Simulation summary

Sb2S2Se [R-3m] was studied in CHGNet 0.3.0+D3(BJ) (machine-learned potential), where its lowest optical-branch frequency at the BZ center (negative for an imaginary mode) equals 29.53 1/cm.
Within GGA-PBEsol, Y2NaAgS4 [Pm] (remark: doubtful) is found to have a reciprocal of the direction-averaged inverse hole effective mass of 0.634 m₀.
Within rVV10, Ge3SSe5 [P3m1] (on the lattice of Sn3SSe5) is found to have an electronic DOS in a window of about ±0.2 eV centered on the Fermi energy of 0.537 states/eV per atom.
Within r²SCAN, AuK5Cl4 [#12] is found to have a formation energy from the elements of -1.83 eV/atom.
In2Sb2S3Se3 [#160] (on the lattice of Bi2Sb2S3Se3) was studied in rVV10 (remark: without LO-TO splitting), where its highest-frequency Γ mode without LO–TO splitting equals 239 1/cm.
Within DFT-LDA, BaPdO3 [P6322] is found to have a reciprocal of the direction-averaged inverse hole effective mass of 1.979 m₀.
When GaMg2 (P-62c) is measured, the formation enthalpy is -35.1 kJ/mol (referred to solid Mg and solid Ga). Within PET-MAD-S 1.6 (machine-learned potential), GaMg2 [#189] is found to have a formation energy from the elements of -0.16 eV/atom.
MnPb2O3 [#71] was studied in PET-OMat-S (machine-learned potential) (remark: not the ground state; without LO-TO splitting), where its highest-frequency Γ mode without LO–TO splitting equals 539 1/cm.
ordered Sn0.5Ge2.5C [#35] was studied in PET-OMAD-S (machine-learned potential), where its VRH shear modulus G equals 45.89 GPa, its E_VRH equals 118.6 GPa, its Poisson's ratio (Voigt–Reuss–Hill average) equals 0.292, its estimated Vickers hardness (empirical correlation) equals 6.930 GPa, its longitudinal wave speed cL in a polycrystal equals 5.165 km/s and its transverse elastic wave velocity in the polycrystal equals 2.801 km/s.
Within r²SCAN, GaLiSTe [#9] is found to have a lowest optical-branch frequency at the BZ center (negative for an imaginary mode) of 68.71 1/cm, a mean clamped-ion dielectric constant of 5.806 and a mean long-wavelength refractive index of 2.410.
Within PBEsol+D3, CuC2NH2I [P-1] is found to have a formation energy from the elements of -0.09 eV/atom.
Within GGA-PBEsol, YAlO3 [#148] (remark: doubtful) is found to have an electron band mass of 0.63 m₀.
Ag5Sr [#216] was studied in HSE (remark: without LO-TO splitting), where its highest-frequency Γ mode without LO–TO splitting equals 201 1/cm.
AgGe2SiP4 [#42] was studied in SevenNet-0 (machine-learned potential) (remark: doubtful: it relaxed to a cell whose proportions differ from the given one's by over 8%), where its volume equals 21.3 Å^3/atom.
Within MS-PBEl, MnAuO2 [#12] (remark: not the ground state) is found to have a volume of 12.8 Å^3/atom.
Within HSE12s, Mn3Nb2Sc [#123] (at 8 GPa) (remark: doubtful: the cells may be in different spin or electronic states, so their differences needn't come from the stated change) is found to have a volume of 17.8 Å^3/atom.
LaGeN2F [#63] was studied in HSE, where its reciprocal of the direction-averaged inverse hole effective mass equals 0.809 m₀.
CdLi2GeSe2Te2 [#42] (-1% biaxial strain in the (010) plane) was studied in PET-OMat-S+D3(BJ) (machine-learned potential) (remark: without LO-TO splitting), where its highest-frequency Γ mode without LO–TO splitting equals 425 1/cm.
Within GGA-PBEsol, Cs2SCl4Br2 [#139] is found to have a lowest optical-branch frequency at the BZ center (negative for an imaginary mode) of 43.21 1/cm, a mean clamped-ion dielectric constant of 3.929, a mean long-wavelength refractive index of 1.982 and a birefringence Δn (ne − no) of 0.123.
Y2ZnF8 [#12] was studied in SevenNet-0 (machine-learned potential), where its lowest optical-branch frequency at the BZ center (negative for an imaginary mode) equals 96.32 1/cm.
Within HSE, PdSiS3 [#12] is found to have a calculated direct gap Eg,dir of 2.590 eV.
Within HSE, Ti2TaHfN4 [#25] is found to have an electronic DOS in a window of about ±0.2 eV centered on the Fermi energy of 0.340 states/eV per atom.
Within HSE, Zn2SnCdTe4 [#82] (+1.5% uniaxial strain along [001]) is found to have a unit cell dimension a of 6.546 Å, a cell parameter along the c axis of 12.89 Å, a volumetric mass density of 5.245 g/cm3, a nearest-neighbor distance averaged over all atoms of 2.753 Å, a shortest center-to-vertex distance in the Sn coordination polyhedron of 3.083 Å and a longest Sn bond length in the first coordination shell of 3.083 Å.
Within GGA-PBEsol, ZnAgAsO4 [#82] (+1.5% biaxial strain in the (001) plane) is found to have a low-frequency dielectric constant of 9.0.